Calculated properties

C7H6Cl2N4 in P2_1/c, No. 14, oxygen incorporated on the chlorine sublattice, site 4e at 0.39 0.1 0.78 by r2SCAN+rVV10 with HSE06 band edges -> (0/-) acceptor level above the valence band 1.96 eV, (0/-) acceptor level below the conduction band 1.69 eV
KNaNdTaO5 in P4/nmm, Mn on Ta's site by HSE06 (remark: further charges may be stable; 4f levels left out) -> (+/0) donor level above the valence band 0.75 eV, (+/0) donor level below the conduction band 4.22 eV, (0/-) acceptor level above the valence band 1.56 eV, (0/-) acceptor level below the conduction band 3.41 eV, (-/2-) double acceptor level above the valence band 3.42 eV, (-/2-) double acceptor level below the conduction band 1.55 eV
SrZn2As2 in P-3m1, Al on Zn's site by DD-RSH-CAM -> (+/0) donor level above the valence band 1.32 eV, (+/0) donor level below the conduction band 0.00 eV
GeO in Pca21, Li on Ge's site by HSE06 -> (0/-) acceptor level above the valence band 0.14 eV, (0/-) acceptor level below the conduction band 2.57 eV
TlVO(SO4)2 in P2_12_12_1, No. 19, fluorine incorporated on the oxygen sublattice, site 4a at 0.21 0.23 0.62 by HSE06 (remark: further charges may be stable) -> (+/0) donor level above the valence band 1.55 eV, (+/0) donor level below the conduction band 1.17 eV
BaTa2O6 in P-31m, No. 162, native oxygen interstitial by HSE06 (remark: further charges may be stable) -> (0/2-) transition level above the valence band 2.83 eV, (0/2-) transition level below the conduction band 3.10 eV
MgS in R3m, F on S's site, site 3a at 0 0 0.53 by HSE06 -> (+/0) donor level above the valence band 3.73 eV, (+/0) donor level below the conduction band 0.80 eV, (0/-) acceptor level above the valence band 3.91 eV, (0/-) acceptor level below the conduction band 0.62 eV
α-Ge, substitutional arsenic atom adjacent to a substitutional phosphorus atom by HSE06 -> (2+/+) double donor level above the valence band 0.24 eV, (2+/+) double donor level below the conduction band 0.50 eV, (+/0) donor level above the valence band 0.35 eV, (+/0) donor level below the conduction band 0.40 eV
Sr3Al2As4 in C2/c, interstitial H by r2SCAN+rVV10 with HSE06 band edges -> (+/-) transition level above the valence band 0.35 eV, (+/-) transition level below the conduction band 1.42 eV
m-ZrO2, carbon incorporated on the oxygen sublattice adjacent to a fluorine interstitial defect by HSE06 (remark: C_O–F_i(+4) can rearrange into a lower defect; C_O–F_i(+3) can rearrange into a lower defect; C_O–F_i can rearrange into a lower defect) -> (4+/3+) transition level above the valence band 1.96 eV, (4+/3+) transition level below the conduction band 3.25 eV
Mg3ZnO4 in Pmmm, No. 47, native zinc interstitial by HSE06 (remark: further charges may be stable) -> (2+/+) double donor level above the valence band 3.96 eV, (2+/+) double donor level below the conduction band 0.92 eV, (+/0) donor level above the valence band 4.27 eV, (+/0) donor level below the conduction band 0.60 eV
HgZn2Te3 in Cc, Li on Hg's site by r2SCAN+rVV10 with HSE06 band edges -> (0/-) acceptor level above the valence band 0.03 eV, (0/-) acceptor level below the conduction band 1.41 eV
PbB4O7 in Pmn21, Nd on Pb's site by r2SCAN with HSE06 band edges (remark: further charges may be stable; 4f levels left out) -> (+/0) donor level above the valence band 4.96 eV, (+/0) donor level below the conduction band 0.66 eV
tetragonal SrZrO3, iron incorporated on the zirconium sublattice by HSE06 (remark: The perfect crystal gains by a distortion that a defect or a carrier set off in another calculation, so it is probably unstable at 0 K, and these numbers are for the undistorted form) -> (3+/2+) triple donor level above the valence band 0.18 eV, (3+/2+) triple donor level below the conduction band 5.05 eV, (2+/+) double donor level above the valence band 0.49 eV, (2+/+) double donor level below the conduction band 4.73 eV, (+/0) donor level above the valence band 1.05 eV, (+/0) donor level below the conduction band 4.17 eV
Ag2MgGeS4 in I-4, N on S's site by HSE06 -> (0/-) acceptor level above the valence band 0.77 eV, (0/-) acceptor level below the conduction band 1.65 eV
monoclinic HfO2 in P2_1/c, No. 14, nitrogen incorporated on the oxygen sublattice adjacent to yttrium incorporated on the hafnium sublattice by r2SCAN (remark: the host may rearrange around N_O–Y_Hf(+2); the host may rearrange around N_O–Y_Hf(+1)) -> (2+/+) double donor level above the valence band 0.80 eV
brannerite-type CdV2O6 in C2/m, O vacancy, site 4i at 0.33 0 0.87 by r2SCAN with HSE06 band edges (remark: further charges may be stable) -> (2+/+) double donor level above the valence band 2.21 eV, (2+/+) double donor level below the conduction band 1.48 eV
RbYO2 in R-3m, No. 166, magnesium incorporated on the yttrium sublattice by HSE06 (remark: further charges may be stable) -> (+/-) transition level above the valence band 0.98 eV, (+/-) transition level below the conduction band 4.18 eV
InGeSe in R-3m, No. 166, missing indium atom by r2SCAN+rVV10 with HSE06 band edges (remark: further charges may be stable) -> (0/-) acceptor level above the valence band 0.02 eV, (0/-) acceptor level below the conduction band 0.72 eV
rock-salt BaSe in Fm-3m, No. 225, fluorine incorporated on the selenium sublattice by DD-RSH-CAM -> (+/0) donor level above the valence band 3.40 eV, (+/0) donor level below the conduction band 0.04 eV
MgCdTe2 in Pmc2_1, No. 26, hydrogen interstitial defect by r2SCAN+rVV10 with HSE06 band edges -> (+/-) transition level above the valence band 1.21 eV, (+/-) transition level below the conduction band 1.20 eV
GaVO4 in Cmcm, No. 63, molybdenum incorporated on the vanadium sublattice by DD-RSH-CAM (remark: further charges may be stable) -> (+/0) donor level above the valence band 4.55 eV, (+/0) donor level below the conduction band 1.77 eV
wurtsalt ZnZrN2, native nitrogen interstitial by HSE06 (remark: further charges may be stable) -> (-/3-) transition level above the valence band 3.14 eV, (-/3-) transition level below the conduction band 0.07 eV
zinc-blende CdTe in F-43m, Cd on Te's site by HSE06 -> (2+/+) double donor level above the valence band 1.08 eV, (2+/+) double donor level below the conduction band 0.49 eV, (+/0) donor level above the valence band 1.12 eV, (+/0) donor level below the conduction band 0.45 eV